Computed values

When the Zr_Hf–V_O pair in ferroelectric orthorhombic HfO₂ (charge +1, spin 1/2, on the O site with 3 Hf at a mean 2.10 Å, about C1 symmetry, nucleus: Hf with 6 O at 2.01 to 2.22 Å, 3.92 Å from the atom with the most spin) is calculated with HSE06 (remark: the electron may be partly the host's own), the net spin within the atom's Voronoi cell is 0.139 electrons, the PAW-sphere s spin population of the atom is 0.002 electrons, the Np↑ − Np↓ in the atom's PAW sphere is 0.004 electrons and the integrated d spin density inside the atomic PAW sphere is 0.045 electrons. We ran DD-PBE0 on HSE06 geometries on a complex of a P-for-Si substitution and a vanadium-for-Si substitution in 4H-SiC (4H polytype, charge 0, spin 1, on the quasi-cubic site of Si and the quasi-cubic site of Si, about C1 symmetry, nucleus: Si with 4 C at 1.84 to 1.90 Å, 3.09 Å from the atom with the most spin, mean of 2 alike) and found that its net spin within the atom's Voronoi cell is 0.010 electrons.